Relaxed structures from a DFT study of interstitial H near the interface of Si2N2O on Si(001)

They can include metastable forms and reference structures, such as a clean host or a free molecule. Learned potentials proposed many of the starting structures, and made any amorphous part.

A periodic cell (H9N50O25Si161, charge -1), relaxed in r2SCAN:
245
Lattice="11.5491 0 0 0 11.5491 0 -0.0578 0.2343 28.0609" pbc="T T T"
O 7.357 7.476 0.103
N 11.315 0.244 0.17
N 3.49 3.35 0.348
Si 9.489 3.857 0.749
Si 6.537 11.483 0.662
Si 1.367 0.348 0.901
Si 5.098 3.697 0.907
Si 5.893 7.63 0.874
Si 1.368 7.771 0.913
Si 9.688 0.136 1.007
Si 10.486 7.801 0.984
Si 2.063 4.019 1.148
Si 1.899 9.815 2.038
Si 5.79 1.795 2.055
Si 9.637 5.858 2.065
Si 5.971 9.646 2.103
Si 5.597 5.703 2.188
Si 9.766 9.676 2.232
Si 9.374 2.053 2.325
Si 1.643 2.089 2.427
Si 1.927 5.982 2.366
Si 7.669 5.831 3.435
Si 3.9 9.759 3.378
Si 3.799 1.917 3.468
Si 11.477 5.778 3.599
Si 7.809 9.596 3.56
Si 0.092 9.753 3.614
Si 11.295 2.05 3.711
Si 3.833 5.926 3.689
Si 7.341 1.988 3.783
H 5.999 1.975 4.791
Si 3.839 0.052 4.874
Si 3.85 3.875 4.858
Si 7.713 3.998 4.907
Si 7.691 7.701 4.909
Si -0.01 7.77 4.916
Si 3.877 7.896 4.911
Si 7.726 11.522 4.919
Si 11.517 0.094 4.997
Si 11.488 3.939 5.038
Si 5.773 0.08 6.231
Si 5.765 3.93 6.227
Si 1.934 0.073 6.278
Si 1.942 3.897 6.255
Si 9.568 3.958 6.34
Si 1.933 7.787 6.269
Si 5.776 7.805 6.303
Si 9.611 7.753 6.299
Si 9.598 11.585 6.331
Si 1.935 1.999 7.64
Si 5.774 2.014 7.596
Si 1.946 5.825 7.606
Si 5.734 5.834 7.625
Si 1.905 9.704 7.649
Si 5.76 9.74 7.649
Si 9.584 1.999 7.653
Si 9.599 5.85 7.701
Si 9.586 9.678 7.691
Si -0.012 2.003 8.982
Si 3.862 2.026 8.986
Si 7.66 2.01 9.009
Si 0.023 5.809 8.987
Si 3.83 5.825 9.01
Si 7.648 5.84 9.021
Si -0.009 9.689 9.022
Si 3.837 9.713 9.015
Si 7.655 9.722 9.046
Si 0.017 7.726 10.329
Si 3.826 7.757 10.332
Si -0.009 0.099 10.357
Si 3.842 0.128 10.358
Si 7.667 0.12 10.4
Si 0.002 3.899 10.392
Si 3.823 3.908 10.409
Si 7.669 3.907 10.406
Si 7.65 7.769 10.354
Si 9.619 7.731 11.634
Si 9.621 0.107 11.721
Si 1.92 0.167 11.718
Si 5.725 7.728 11.705
Si 1.925 7.763 11.702
Si 5.733 0.13 11.766
Si 1.901 3.901 11.811
Si 5.74 3.885 11.786
Si 9.618 3.897 11.758
Si 9.632 9.658 12.945
Si 1.911 9.748 12.956
Si 5.701 9.679 12.984
Si 5.752 5.817 13.113
Si 1.927 5.872 13.117
Si 9.582 5.861 13.056
Si 9.662 1.984 13.173
Si 1.896 2 13.258
Si 5.726 2.013 13.25
Si 7.673 9.545 14.203
Si 3.779 9.703 14.339
Si 0.005 9.828 14.28
Si 11.498 5.992 14.39
Si 7.739 1.941 14.525
Si 3.857 5.803 14.51
Si 7.683 5.778 14.468
Si -0.028 2.042 14.688
Si 3.795 1.989 14.706
Si 7.664 11.37 15.593
Si 3.782 7.807 15.72
Si 7.604 7.751 15.732
Si -0.016 7.999 15.666
Si 0.005 4.191 15.849
Si 7.825 3.89 15.904
Si 3.802 11.447 15.911
Si 11.442 11.497 15.941
Si 3.811 4.006 16.088
Si 9.562 8.223 16.908
Si 5.851 10.695 16.895
Si 1.858 7.869 17.081
Si 5.655 8.178 17.062
Si 5.9 3.673 17.226
Si 9.369 11.121 17.167
Si 9.742 4.419 17.323
Si 1.802 4.646 17.327
Si 1.83 11.11 17.256
O 9.29 1.012 18.002
N 1.691 6.306 18.031
N 1.908 9.449 17.98
N 9.106 9.591 18.055
N 6.088 2.196 18.264
H 10.082 3.353 18.289
O 5.322 7.269 18.434
O 1.494 3.51 18.495
Si 9.773 6.582 18.463
N 1.932 0.665 18.604
N 6.311 4.697 18.626
Si 6.158 0.497 18.725
N 8.263 7.153 19.093
Si 1.729 2.209 19.422
Si 5.504 5.98 19.426
Si 8.853 1.461 19.486
Si 6.645 3.266 19.506
Si 8.303 8.849 19.48
N 11.022 7.044 19.647
N 4.859 11.214 19.605
Si 3.317 0.345 19.711
Si 1.117 6.556 19.684
Si 1.655 9.455 19.683
N 7.502 0.479 19.874
H 7.92 6.674 19.92
O 6.818 9.387 19.931
N 3.375 2.054 19.964
N 8.245 3.019 19.97
N 4.109 5.139 20
O 0.076 9.654 20.027
N 2.108 7.912 20.341
O 10.128 1.17 20.443
N 2.515 10.631 20.603
Si 4.119 3.413 20.667
Si 10.847 8.4 20.724
Si 5.514 10.011 20.749
O 5.713 3.122 20.845
N 1.338 5.313 20.786
O 6.274 6.475 20.834
N 0.809 2.489 20.94
N 9.228 8.786 20.946
Si 2.998 5.473 21.247
N 4.729 8.589 21.432
Si 7.496 0.337 21.592
Si 10.848 2.066 21.595
Si 8.433 3.266 21.687
O 10.046 3.495 21.787
Si 1.339 3.902 21.792
Si 3.077 8.13 21.811
N 3.057 3.878 21.878
N 6.028 11.137 21.986
H 7.693 4.439 22.128
Si 5.909 7.45 22.113
O -0.02 8.197 22.188
Si 2.417 10.781 22.278
N 8.718 10.979 22.334
N 8.038 1.771 22.489
N 3.053 6.582 22.52
Si 8.686 9.295 22.487
O 3.609 0.194 22.693
N 7.166 8.481 22.748
O 1.07 11.422 22.846
N 2.596 9.264 22.988
Si 5.125 0.33 23.211
N 10.75 1.421 23.215
Si 9.134 0.715 23.415
N 5.161 2.041 23.379
H 6.043 2.532 23.446
N 0.802 4.261 23.439
N 5.38 6.384 23.466
H 6.787 8.814 23.637
Si 11.099 8.074 23.751
Si 0.808 1.082 23.899
O 7.944 6.066 23.859
N 10.529 6.498 23.935
N 9.734 9.126 23.916
N 2.194 2.123 23.96
Si 3.773 5.972 23.998
Si 3.868 2.603 24.31
N 3.49 4.312 24.443
Si 11.313 5.101 24.43
Si 6.526 5.959 24.613
Si 2.198 9.36 24.647
Si 1.883 3.677 24.677
Si 9.205 5.941 24.821
N 0.881 8.216 24.846
N 5.385 11.353 24.802
N 8.507 11.561 24.901
N 9.866 4.352 25.014
H 1.788 10.698 24.951
H 5.214 10.403 25.104
O 6.557 4.454 25.211
Si 9.2 10.034 25.285
N 3.208 6.785 25.411
O 0.559 0.71 25.457
O 3.461 9.294 25.735
O 6.432 7.1 25.778
N 0.665 5.533 25.877
Si 1.511 6.982 25.882
N 4.116 2.067 25.974
Si 5.405 0.959 26.071
N 6.846 1.945 26.137
O 8.069 9.183 26.1
O 8.913 6.682 26.238
N 9.781 1.737 26.303
N 1.621 3.239 26.337
O 10.409 10.491 26.279
Si 8.246 0.978 26.37
Si 9.747 3.432 26.448
Si 10.966 0.481 26.552
Si 6.865 3.614 26.599
Si 7.696 7.699 26.608
Si 3.553 7.944 26.656
Si 2.932 2.437 27.153
Si 0.781 4.415 27.269
N 8.356 3.869 27.368
N 1.992 7.675 27.392
O 5.449 11.614 27.438
O 5.759 4.25 27.551
H 10.038 8.178 27.628
N 10.774 3.97 27.695
O 4.721 8.023 27.731
O 2.399 1.017 27.794
N 8.138 0.284 27.996

A periodic cell (H9N50O25Si161, charge -1), relaxed in r2SCAN:
245
Lattice="11.5491 0 0 0 11.5491 0 -0.0578 0.2343 28.0609" pbc="T T T"
O 7.357 7.482 0.098
N 11.316 0.225 0.166
N 3.489 3.33 0.359
Si 9.483 3.912 0.73
Si 6.531 11.482 0.679
Si 1.37 0.329 0.897
Si 5.094 3.699 0.924
Si 5.888 7.601 0.874
Si 1.345 7.771 0.907
Si 9.692 0.099 0.989
Si 10.462 7.812 0.995
Si 2.067 4.019 1.152
Si 1.895 9.806 2.045
Si 5.808 1.79 2.091
Si 9.615 5.875 2.093
Si 5.961 9.632 2.096
Si 5.58 5.689 2.207
Si 9.515 2.061 2.26
Si 9.75 9.678 2.261
Si 1.653 2.074 2.414
Si 1.895 5.991 2.362
Si 3.902 9.757 3.381
Si 3.789 1.864 3.453
Si 7.638 5.818 3.455
Si 7.605 1.99 3.592
Si 11.465 5.763 3.61
Si 7.777 9.621 3.576
Si 0.089 9.747 3.622
H 5.47 3.951 3.692
Si 3.798 5.989 3.662
Si 11.35 2.054 3.753
Si 4.126 3.885 4.653
Si 7.672 3.937 4.903
Si 7.689 7.705 4.916
Si 11.536 7.761 4.92
Si 3.855 7.915 4.918
Si 3.817 11.585 4.884
Si 7.698 11.584 4.912
Si 11.512 0.08 5.014
Si 11.53 3.946 5.079
Si 2.066 3.889 6.164
Si 1.924 0.079 6.303
Si 5.754 0.066 6.255
Si 5.786 3.935 6.302
Si 9.565 3.935 6.316
Si 9.608 7.748 6.303
Si 1.924 7.779 6.283
Si 5.767 7.796 6.298
Si 9.578 11.597 6.337
Si 1.929 2.038 7.616
Si 5.766 2.004 7.632
Si 1.95 5.784 7.573
Si 9.591 2.003 7.662
Si 5.741 5.845 7.658
Si 9.598 5.831 7.685
Si 1.895 9.7 7.656
Si 5.763 9.723 7.658
Si 9.581 9.677 7.687
Si -0.001 2.001 8.98
Si 3.836 2.02 8.987
Si 7.67 1.999 9.018
Si 0.032 5.799 8.964
Si 3.813 5.819 9.007
Si 7.663 5.839 9.03
Si -0.017 9.692 9.026
Si 3.829 9.715 9.018
Si 7.659 9.72 9.053
Si 0.011 7.715 10.316
Si 3.825 7.752 10.328
Si -0.012 0.1 10.36
Si 3.836 0.128 10.363
Si 7.67 0.115 10.411
Si 0.002 3.899 10.386
Si 3.821 3.904 10.409
Si 7.668 3.901 10.41
Si 7.654 7.766 10.362
Si 9.624 7.73 11.637
Si 9.624 0.104 11.729
Si 1.915 0.162 11.723
Si 5.723 7.724 11.704
Si 1.919 7.76 11.693
Si 5.73 0.127 11.768
Si 1.898 3.899 11.809
Si 5.737 3.881 11.787
Si 9.621 3.893 11.757
Si 1.908 9.742 12.955
Si 5.699 9.675 12.983
Si 9.633 9.655 12.95
Si 5.751 5.814 13.113
Si 1.925 5.871 13.112
Si 9.58 5.858 13.056
Si 9.662 1.983 13.176
Si 1.893 1.998 13.259
Si 5.725 2.011 13.252
Si 7.672 9.542 14.203
Si 3.776 9.698 14.338
Si 0.006 9.825 14.284
Si 11.497 5.99 14.388
Si 7.738 1.939 14.526
Si 3.854 5.802 14.508
Si 7.682 5.775 14.468
Si -0.028 2.04 14.69
Si 3.793 1.987 14.706
Si 7.662 11.367 15.592
Si 7.601 7.749 15.732
Si 3.78 7.804 15.72
Si -0.018 7.996 15.668
Si 0.004 4.19 15.85
Si 7.823 3.888 15.904
Si 3.799 11.444 15.909
Si 11.441 11.495 15.942
Si 3.809 4.005 16.086
Si 9.559 8.22 16.908
Si 5.849 10.694 16.894
Si 1.857 7.868 17.081
Si 5.653 8.177 17.062
Si 5.897 3.673 17.225
Si 9.367 11.12 17.166
Si 9.74 4.418 17.323
Si 1.801 4.645 17.327
Si 1.829 11.109 17.256
O 9.287 1.01 18.001
N 1.691 6.305 18.032
N 1.908 9.448 17.981
N 9.103 9.59 18.055
N 6.085 2.196 18.263
H 10.082 3.352 18.289
O 5.319 7.269 18.435
O 1.494 3.509 18.495
Si 9.769 6.581 18.463
N 1.932 0.664 18.604
N 6.308 4.696 18.626
Si 6.156 0.496 18.724
N 8.26 7.153 19.094
Si 1.728 2.208 19.421
Si 5.502 5.979 19.426
Si 8.851 1.461 19.485
Si 6.642 3.266 19.505
Si 8.3 8.849 19.479
N 11.02 7.045 19.645
N 4.857 11.213 19.605
Si 3.316 0.345 19.711
Si 1.116 6.555 19.684
Si 1.655 9.455 19.683
N 7.499 0.479 19.874
H 7.917 6.674 19.922
O 6.816 9.386 19.934
N 3.373 2.053 19.966
N 8.242 3.019 19.968
N 4.107 5.138 20.001
O 0.076 9.655 20.027
N 2.106 7.912 20.341
O 10.126 1.17 20.442
N 2.516 10.631 20.604
Si 4.117 3.413 20.667
Si 10.846 8.401 20.722
O 5.711 3.122 20.845
N 1.336 5.313 20.786
O 6.27 6.475 20.833
Si 5.511 10.011 20.75
N 0.807 2.489 20.939
N 9.227 8.789 20.944
Si 2.996 5.473 21.247
N 4.726 8.589 21.435
Si 7.492 0.338 21.591
Si 10.845 2.068 21.592
Si 8.431 3.267 21.684
O 10.043 3.497 21.785
Si 1.338 3.901 21.791
Si 3.074 8.13 21.811
N 3.055 3.878 21.878
N 6.025 11.137 21.988
H 7.691 4.441 22.124
Si 5.906 7.45 22.112
O -0.023 8.194 22.186
Si 2.415 10.78 22.278
N 8.714 10.98 22.335
N 8.035 1.772 22.488
N 3.051 6.582 22.521
Si 8.683 9.296 22.484
N 7.166 8.478 22.749
O 3.608 11.736 22.707
O 1.068 11.426 22.84
N 2.588 9.262 22.987
Si 5.126 0.328 23.217
N 10.747 1.424 23.214
Si 9.133 0.717 23.412
N 5.16 2.04 23.381
H 6.041 2.533 23.442
N 0.8 4.259 23.438
N 5.377 6.383 23.466
H 6.795 8.799 23.644
Si 11.095 8.072 23.747
Si 0.807 1.085 23.894
O 7.941 6.058 23.859
N 10.526 6.496 23.932
N 9.732 9.127 23.912
N 2.192 2.124 23.96
Si 3.77 5.974 23.999
Si 3.866 2.604 24.311
N 3.487 4.314 24.446
Si 11.311 5.1 24.427
Si 6.523 5.959 24.613
Si 2.189 9.36 24.646
Si 1.88 3.678 24.679
Si 9.203 5.941 24.82
N 0.875 8.215 24.844
N 5.392 11.354 24.81
H 1.773 10.697 24.945
N 8.512 11.566 24.901
N 9.865 4.351 25.015
H 5.217 10.404 25.113
O 6.548 4.456 25.217
Si 9.199 10.035 25.279
N 3.205 6.79 25.411
O 0.556 0.712 25.452
O 3.45 9.3 25.736
O 6.432 7.103 25.774
N 0.668 5.53 25.872
Si 1.508 6.983 25.88
N 4.115 2.067 25.974
Si 5.405 0.962 26.077
N 6.85 1.946 26.141
O 8.064 9.187 26.091
O 8.914 6.687 26.234
N 9.782 1.74 26.317
N 1.618 3.236 26.34
O 10.408 10.488 26.275
Si 8.247 0.977 26.374
Si 10.966 0.478 26.546
Si 9.747 3.435 26.45
Si 6.861 3.614 26.601
Si 7.695 7.704 26.606
Si 3.547 7.95 26.658
Si 2.929 2.43 27.155
Si 0.787 4.418 27.269
N 8.354 3.882 27.366
N 1.982 7.678 27.391
O 5.444 11.632 27.452
O 5.753 4.226 27.561
H 9.991 8.195 27.647
N 10.773 3.987 27.696
O 4.721 8.03 27.723
O 2.394 1.005 27.785
N 8.138 0.279 28

A periodic cell (H9N50O25Si161, net moment 1 μB), relaxed in r2SCAN:
245
Lattice="11.5491 0 0 0 11.5491 0 -0.0578 0.2343 28.0609" pbc="T T T"
O 7.36 7.482 0.097
N 11.317 0.227 0.164
N 3.492 3.33 0.359
Si 9.485 3.911 0.717
Si 6.536 11.482 0.666
Si 1.371 0.327 0.885
Si 5.091 3.698 0.923
Si 5.894 7.628 0.858
Si 1.353 7.771 0.901
Si 9.693 0.096 0.98
Si 10.466 7.808 0.99
Si 2.068 4.023 1.139
Si 1.893 9.806 2.037
Si 5.8 1.79 2.096
Si 9.609 5.87 2.08
Si 5.964 9.641 2.093
Si 9.508 2.061 2.248
Si 5.572 5.718 2.182
Si 9.752 9.675 2.252
Si 1.644 2.081 2.401
Si 1.905 5.987 2.359
Si 3.9 9.756 3.368
Si 3.77 1.845 3.456
Si 7.63 5.812 3.452
Si 7.605 1.986 3.594
Si 11.463 5.776 3.595
Si 7.782 9.617 3.57
Si 0.089 9.746 3.615
Si 11.343 2.039 3.741
Si 3.807 5.976 3.674
H 5.235 3.755 3.778
Si 3.966 3.883 4.781
Si 7.678 3.935 4.908
Si 7.683 7.703 4.913
Si 11.532 7.765 4.917
Si 3.862 7.916 4.922
Si 3.823 11.57 4.898
Si 7.699 11.578 4.91
Si 11.508 0.073 5.011
Si 11.496 3.946 5.043
Si 1.956 3.89 6.248
Si 1.92 0.065 6.299
Si 5.761 0.061 6.259
Si 5.779 3.944 6.301
Si 9.56 3.934 6.333
Si 9.605 7.749 6.299
Si 1.922 7.79 6.274
Si 5.771 7.805 6.302
Si 9.577 11.593 6.336
Si 1.937 2 7.641
Si 5.77 2.002 7.627
Si 1.958 5.821 7.597
Si 9.59 1.995 7.664
Si 9.597 5.838 7.687
Si 5.744 5.856 7.659
Si 1.896 9.697 7.664
Si 5.765 9.725 7.667
Si 9.579 9.675 7.687
Si -0.008 2.002 8.989
Si 3.851 2.021 8.998
Si 7.67 2.003 9.021
Si 0.024 5.796 8.973
Si 3.826 5.82 9.02
Si 7.665 5.838 9.036
Si -0.019 9.69 9.026
Si 3.831 9.715 9.023
Si 7.662 9.721 9.058
Si 0.014 7.718 10.32
Si 3.829 7.756 10.337
Si -0.009 0.096 10.362
Si 3.841 0.125 10.37
Si 7.67 0.117 10.413
Si 0.005 3.898 10.394
Si 3.824 3.905 10.419
Si 7.67 3.902 10.415
Si 7.655 7.767 10.365
Si 9.624 7.727 11.638
Si 9.624 0.107 11.73
Si 1.918 0.164 11.726
Si 5.727 7.724 11.71
Si 1.922 7.76 11.698
Si 5.734 0.128 11.774
Si 1.901 3.898 11.816
Si 5.741 3.881 11.793
Si 9.622 3.893 11.762
Si 9.636 9.655 12.948
Si 1.911 9.742 12.956
Si 5.702 9.676 12.987
Si 5.754 5.814 13.118
Si 1.928 5.872 13.117
Si 9.582 5.859 13.059
Si 9.665 1.983 13.179
Si 1.895 1.997 13.263
Si 5.727 2.011 13.257
Si 7.676 9.542 14.204
Si 3.779 9.699 14.339
Si 0.007 9.826 14.283
Si 11.499 5.991 14.391
Si 7.741 1.94 14.529
Si 3.857 5.802 14.511
Si 7.685 5.775 14.472
Si -0.026 2.041 14.693
Si 3.795 1.988 14.709
Si 7.667 11.367 15.592
Si 7.605 7.749 15.733
Si 3.783 7.805 15.72
Si -0.015 7.997 15.668
Si 7.827 3.888 15.907
Si 0.007 4.19 15.851
Si 3.803 11.444 15.91
Si 11.443 11.495 15.942
Si 3.812 4.005 16.088
Si 9.563 8.221 16.908
Si 5.853 10.694 16.894
Si 1.86 7.869 17.081
Si 5.656 8.178 17.062
Si 5.901 3.673 17.226
Si 9.371 11.121 17.167
Si 9.744 4.418 17.324
Si 1.803 4.647 17.327
Si 1.831 11.109 17.256
O 9.291 1.012 17.999
N 1.693 6.306 18.029
N 1.91 9.449 17.978
N 9.107 9.59 18.052
N 6.089 2.197 18.261
H 10.088 3.349 18.286
O 5.322 7.27 18.432
O 1.495 3.51 18.492
Si 9.773 6.581 18.463
N 1.935 0.665 18.6
N 6.311 4.697 18.624
Si 6.16 0.498 18.722
N 8.263 7.153 19.09
Si 1.731 2.209 19.418
Si 5.505 5.98 19.424
Si 8.855 1.462 19.483
Si 6.646 3.267 19.505
Si 8.302 8.849 19.477
N 11.024 7.046 19.644
N 4.861 11.214 19.601
Si 3.32 0.346 19.707
Si 1.119 6.557 19.682
Si 1.658 9.457 19.682
N 7.503 0.48 19.871
H 7.919 6.673 19.916
O 6.818 9.387 19.928
N 3.376 2.054 19.962
N 8.246 3.02 19.965
N 4.11 5.139 19.998
O 0.079 9.657 20.024
N 2.109 7.913 20.338
O 10.129 1.17 20.441
N 2.521 10.632 20.601
Si 4.121 3.414 20.663
Si 10.848 8.403 20.719
Si 5.514 10.011 20.745
O 5.714 3.122 20.844
N 1.34 5.314 20.783
O 6.274 6.476 20.832
N 0.811 2.489 20.936
N 9.229 8.788 20.942
Si 3 5.474 21.244
N 4.729 8.591 21.432
Si 7.495 0.338 21.588
Si 10.849 2.069 21.589
Si 8.436 3.269 21.682
O 10.048 3.498 21.785
Si 1.341 3.902 21.785
Si 3.076 8.131 21.807
N 3.058 3.879 21.877
N 6.028 11.137 21.984
H 7.695 4.442 22.124
Si 5.909 7.452 22.108
O -0.02 8.197 22.184
Si 2.419 10.781 22.275
N 8.716 10.98 22.333
N 8.038 1.773 22.486
N 3.051 6.583 22.519
Si 8.684 9.296 22.48
N 7.167 8.481 22.746
O 3.61 11.736 22.709
O 1.071 11.425 22.839
N 2.592 9.263 22.985
Si 5.13 0.326 23.213
N 10.751 1.425 23.213
Si 9.136 0.718 23.406
N 5.167 2.038 23.382
H 6.047 2.535 23.421
N 0.804 4.26 23.435
N 5.378 6.387 23.465
H 6.779 8.829 23.625
Si 11.098 8.074 23.743
Si 0.81 1.085 23.889
O 7.941 6.058 23.862
N 10.528 6.498 23.93
N 9.734 9.127 23.912
N 2.198 2.123 23.959
Si 3.772 5.975 23.993
Si 3.872 2.607 24.301
N 3.491 4.315 24.443
Si 11.313 5.101 24.42
Si 6.521 5.964 24.612
Si 2.191 9.364 24.64
Si 1.886 3.677 24.669
Si 9.206 5.943 24.818
N 0.877 8.218 24.843
N 5.396 11.352 24.808
H 1.776 10.699 24.947
N 8.516 11.567 24.899
N 9.868 4.352 25.012
H 5.213 10.404 25.111
O 6.54 4.462 25.224
Si 9.202 10.035 25.276
N 3.206 6.787 25.41
O 0.561 0.717 25.452
O 3.452 9.302 25.734
O 6.432 7.106 25.778
N 0.664 5.536 25.873
Si 1.508 6.985 25.874
N 4.12 2.072 25.97
Si 5.407 0.965 26.068
N 6.852 1.948 26.142
O 8.071 9.191 26.099
O 8.917 6.687 26.235
N 9.784 1.74 26.319
N 1.624 3.241 26.336
O 10.41 10.489 26.277
Si 8.249 0.978 26.364
Si 9.753 3.434 26.442
Si 10.969 0.478 26.539
Si 6.864 3.616 26.597
Si 7.699 7.705 26.599
Si 3.548 7.95 26.649
Si 2.933 2.431 27.144
Si 0.787 4.422 27.256
N 8.36 3.883 27.36
N 1.985 7.677 27.39
O 5.441 11.64 27.451
O 5.772 4.228 27.579
H 10.004 8.189 27.64
N 10.778 3.984 27.694
O 4.716 8.034 27.726
O 2.399 1.01 27.786
N 8.137 0.28 27.997

A periodic cell (H9N50O25Si161, net moment 1 μB), relaxed in r2SCAN:
245
Lattice="11.5491 0 0 0 11.5491 0 -0.0578 0.2343 28.0609" pbc="T T T"
O 7.357 7.475 0.104
N 11.303 0.241 0.178
N 3.485 3.337 0.356
Si 9.47 3.911 0.723
Si 6.529 11.464 0.653
Si 1.363 0.338 0.899
Si 5.091 3.707 0.898
Si 5.892 7.626 0.865
Si 1.369 7.77 0.909
Si 9.678 0.097 0.993
Si 10.487 7.807 0.982
Si 2.061 4.024 1.142
Si 5.788 1.793 2.037
Si 1.897 9.811 2.038
Si 9.63 5.875 2.073
Si 5.963 9.638 2.1
Si 5.589 5.705 2.183
Si 9.762 9.666 2.247
Si 9.47 2.063 2.276
Si 1.643 2.091 2.415
Si 1.926 5.983 2.365
Si 7.656 5.831 3.435
Si 3.899 9.756 3.377
Si 3.799 1.915 3.462
Si 11.478 5.778 3.598
Si 7.796 9.594 3.562
Si 0.095 9.747 3.616
Si 7.471 1.981 3.69
Si 11.324 2.045 3.746
Si 3.832 5.928 3.689
H 6.145 2.029 4.621
Si 3.847 0.048 4.876
Si 3.858 3.878 4.86
Si 7.717 3.997 4.915
Si 7.683 7.698 4.921
Si 11.537 7.766 4.919
Si 3.871 7.895 4.913
Si 7.725 11.522 4.928
Si 11.524 0.076 5.011
Si 11.495 3.95 5.049
Si 5.769 3.953 6.248
Si 1.943 0.073 6.288
Si 1.951 3.892 6.265
Si 9.609 7.749 6.301
Si 1.93 7.784 6.272
Si 5.768 7.802 6.306
Si 5.774 11.596 6.258
Si 9.601 11.587 6.344
Si 9.576 3.947 6.352
Si 1.935 1.996 7.648
Si 5.78 2.011 7.597
Si 1.947 5.824 7.61
Si 5.735 5.846 7.647
Si 9.589 1.995 7.667
Si 9.596 5.848 7.704
Si 1.906 9.7 7.653
Si 5.76 9.72 7.674
Si 9.583 9.671 7.695
Si -0.009 2 8.994
Si 3.863 2.023 8.987
Si 7.663 2.007 9.015
Si 0.022 5.802 8.988
Si 3.825 5.82 9.021
Si 7.653 5.837 9.033
Si -0.01 9.689 9.024
Si 3.83 9.711 9.028
Si 7.66 9.719 9.059
Si 0.015 7.722 10.328
Si 3.826 7.754 10.342
Si -0.01 0.094 10.364
Si 3.844 0.128 10.365
Si 7.666 0.119 10.409
Si 0.003 3.897 10.399
Si 3.825 3.902 10.416
Si 7.668 3.903 10.415
Si 7.65 7.765 10.366
Si 9.621 7.728 11.64
Si 9.62 0.106 11.728
Si 1.92 0.166 11.724
Si 5.725 7.725 11.714
Si 1.922 7.759 11.705
Si 5.733 0.128 11.775
Si 1.901 3.897 11.816
Si 5.74 3.881 11.794
Si 9.619 3.893 11.764
Si 9.631 9.656 12.95
Si 1.911 9.745 12.958
Si 5.7 9.677 12.99
Si 5.752 5.814 13.12
Si 1.927 5.869 13.12
Si 9.581 5.859 13.061
Si 9.662 1.982 13.18
Si 1.894 1.997 13.265
Si 5.726 2.01 13.258
Si 7.673 9.542 14.208
Si 3.777 9.7 14.343
Si 0.004 9.827 14.283
Si 11.497 5.99 14.393
Si 7.739 1.939 14.531
Si 3.856 5.801 14.515
Si 7.683 5.775 14.474
Si -0.028 2.04 14.694
Si 3.794 1.987 14.712
Si 7.663 11.367 15.597
Si 7.603 7.749 15.736
Si 3.78 7.804 15.723
Si -0.017 7.997 15.668
Si 7.825 3.887 15.909
Si 0.003 4.189 15.853
Si 3.8 11.444 15.914
Si 11.44 11.495 15.944
Si 3.809 4.004 16.091
Si 9.561 8.221 16.911
Si 5.849 10.692 16.897
Si 1.857 7.868 17.084
Si 5.653 8.177 17.065
Si 5.898 3.672 17.229
Si 9.368 11.12 17.17
Si 9.741 4.417 17.327
Si 1.8 4.645 17.331
Si 1.828 11.109 17.259
O 9.29 1.011 18.003
N 1.689 6.306 18.032
N 1.906 9.448 17.981
N 9.105 9.59 18.056
N 6.086 2.196 18.265
H 10.083 3.349 18.291
O 5.319 7.269 18.435
O 1.491 3.51 18.497
Si 9.771 6.581 18.466
N 1.931 0.665 18.604
N 6.308 4.696 18.628
Si 6.157 0.497 18.725
N 8.26 7.153 19.092
Si 1.726 2.208 19.423
Si 5.502 5.979 19.427
Si 8.852 1.461 19.487
Si 6.643 3.266 19.509
Si 8.3 8.848 19.48
N 11.02 7.045 19.649
N 4.856 11.213 19.603
Si 3.315 0.345 19.711
Si 1.115 6.556 19.686
Si 1.653 9.456 19.685
N 7.5 0.479 19.874
H 7.915 6.672 19.918
O 6.815 9.386 19.93
N 3.372 2.054 19.966
N 8.243 3.019 19.971
N 4.107 5.138 20.002
O 0.074 9.656 20.028
N 2.105 7.912 20.342
O 10.124 1.169 20.447
N 2.514 10.632 20.605
Si 4.117 3.413 20.667
Si 10.845 8.402 20.724
Si 5.51 10.01 20.746
O 5.71 3.121 20.848
N 1.336 5.313 20.787
O 6.272 6.474 20.834
N 0.807 2.488 20.942
N 9.225 8.786 20.947
Si 2.996 5.473 21.248
N 4.725 8.589 21.433
Si 7.492 0.336 21.591
Si 10.845 2.067 21.595
Si 8.431 3.267 21.687
O 10.044 3.495 21.792
Si 1.337 3.902 21.79
Si 3.073 8.13 21.811
N 3.054 3.878 21.881
N 6.024 11.136 21.985
H 7.691 4.44 22.13
Si 5.906 7.452 22.11
O -0.023 8.2 22.19
Si 2.414 10.781 22.278
N 8.712 10.978 22.338
N 8.034 1.771 22.49
N 3.048 6.582 22.523
Si 8.681 9.294 22.486
O 3.604 0.192 22.704
N 7.161 8.482 22.749
O 1.066 11.418 22.85
N 2.593 9.263 22.99
Si 5.123 0.327 23.209
N 10.746 1.421 23.219
Si 9.131 0.716 23.411
N 5.162 2.037 23.385
H 6.041 2.536 23.424
N 0.8 4.262 23.442
N 5.375 6.385 23.467
H 6.77 8.835 23.624
Si 11.097 8.077 23.75
Si 0.803 1.08 23.898
O 7.942 6.068 23.863
N 10.529 6.5 23.937
N 9.73 9.127 23.919
N 2.191 2.119 23.965
Si 3.768 5.971 23.995
Si 3.866 2.603 24.304
N 3.488 4.311 24.447
Si 11.311 5.103 24.429
Si 6.522 5.961 24.609
Si 2.196 9.363 24.646
Si 1.881 3.673 24.672
Si 9.204 5.946 24.821
N 0.878 8.221 24.849
N 5.387 11.35 24.803
N 8.508 11.564 24.904
N 9.863 4.354 25.019
H 1.789 10.701 24.957
H 5.206 10.402 25.106
O 6.552 4.453 25.206
Si 9.196 10.034 25.284
N 3.202 6.781 25.413
O 0.552 0.712 25.461
O 3.461 9.294 25.736
O 6.428 7.095 25.784
N 0.653 5.541 25.886
Si 1.506 6.986 25.881
N 4.111 2.066 25.974
Si 5.398 0.958 26.066
N 6.84 1.945 26.15
O 8.063 9.187 26.105
O 8.914 6.685 26.241
N 9.774 1.741 26.321
N 1.613 3.242 26.339
O 10.398 10.492 26.291
Si 8.241 0.977 26.366
Si 9.743 3.435 26.447
Si 10.959 0.481 26.55
Si 6.856 3.618 26.591
Si 7.693 7.7 26.604
Si 3.551 7.942 26.651
Si 2.924 2.433 27.146
Si 0.777 4.422 27.264
N 8.347 3.882 27.365
N 1.99 7.677 27.394
O 5.438 11.613 27.438
O 5.754 4.258 27.548
H 10.028 8.184 27.63
N 10.767 3.977 27.703
O 4.716 8.021 27.733
O 2.387 1.015 27.794
N 8.13 0.276 27.999
